DFT results

Task: estimate the LDA result for RuFe [Cmmm] (remark: doubtful: it includes the strain energy of another functional's geometry).
Answer: formation enthalpy 0.40 eV per atom